Calculated properties

Within PET-MAD-S 1.6 (machine-learned potential), ordered Cd0.25Zn0.75WO4 (space group P2, no. 3) (+2% biaxial strain in the (100) plane) is found to have a strain energy Es of 4.915 meV per atom and an average in-plane stress (tensile positive) of 3.189 GPa.

tantalum nickel phosphide (TaNiP) (space group P-6m2, no. 187) (on the lattice of HfNiP) was studied in PBEsol, where its bulk resistivity × MFP, basal plane equals 59.15 10⁻¹⁶ Ω m² and its bulk resistivity × MFP, c direction equals 60.10 10⁻¹⁶ Ω m².

Co4Rh (space group I4/m) was studied in PET-OMat-S (machine-learned potential), where its atomic volume equals 11.7 A^3/atom.

LiHg2TlTe2Se2 (space group C2) was studied in r2SCAN, where its atomic volume equals 31.5 A^3/atom.

Ra2SrBr6 (space group P-62m) (on the lattice of Ba2SrBr6) was studied in r2SCAN (remark: without LO-TO splitting), where its highest optical phonon frequency at Γ equals 152 cm^-1.

Within PET-OMAD-S (machine-learned potential), Sr6Si2N (space group Fm-3m) is found to have an atomic volume of 29.4 A^3/atom.

Within rev-vdW-DF2, the Pd-Cd-Zn compound Pd2CdZn6 (space group P-62m, no. 189) is found to have a density of states within about 0.2 eV of the Fermi energy of 0.324 states/eV per atom.

Cu2AgSbTe4 (space group C2/m, no. 12) was studied in HSE06 (remark: doubtful: the cell and its end members may not have kept one structure), where its energy of mixing ΔE_mix (reference states: Ag3SbTe4 and Cu3SbTe4, both in space group C2/m) equals 2.921 meV per atom.

tungsten vanadium carbide (WV2C3) (space group Amm2, no. 38) was studied in PET-OMat-S (machine-learned potential), where its atomic volume equals 9.7 A^3/atom.

Within SG4, cesium rubidium thallium chloride (CsRb2TlCl6) (space group R3, no. 146) is found to have a C33 of 13.42 GPa, a C44 of 5.73 GPa, an isotropic Poisson ratio (VRH) of 0.342, a longitudinal sound velocity vl (polycrystalline) of 2.415 km/s, a S-wave velocity of the polycrystalline material of 1.183 km/s and a Debye temperature from elastic wave velocities of 118.2 K.

In6Sb2Se3S (space group Amm2) was studied in TM (remark: doubtful: it includes the strain energy of another functional's geometry), where its energy of mixing ΔE_mix (reference states: In3SbSe2 and In3SbS2, both in space group I4/mmm) equals 1.322 meV per atom.

Within r2SCAN, SrAg2Se2 (space group P-3m1) is found to have a lowest zone-center optical phonon frequency (negative if imaginary) of 50.31 cm^-1.

Within HSE06, SiC2N4 (space group Pn-3m, no. 224) is found to have an atomic volume of 20.9 A^3/atom.

ordered Ta0.5Nb0.5 (space group Fd-3m, no. 227) was studied in PET-OMat-S (machine-learned potential), where its atomic volume equals 18.3 A^3/atom.

the Fe-Pt compound FePt (space group P4/nmm, no. 129) was studied in HSE06 (remark: doubtful: it relaxed to a cell whose proportions differ from the given one's by over 8%), where its net magnetic moment μ equals 1.83 μB per atom. In the lab, FePt (L1_0, P4/mmm) shows a saturation moment per atom of 1.7 μB (approximate value, magnetometry).

indium gallium aluminum antimonide (In3Ga2Al2Sb7) (space group I-4m2, no. 119) was studied in HSE06, where its atomic volume equals 31.6 A^3/atom.